Calculated properties

## amorphous HfO2 film surface with an areal OH density of 6.7/nm², Hf(NO3)4 adsorbed on a full inhibitor layer of aniline (bound by aniline + OH* → C6H6N* + H2O; 4.2 per nm²), less one molecule per cell,, 1.19 nm² surface unit cell
optB88-vdW//r²SCAN+rVV10 results
remark: not checked against measurements; one patch of a glass that a learned potential made
E_ads of the molecule (negative = bound): -0.99 eV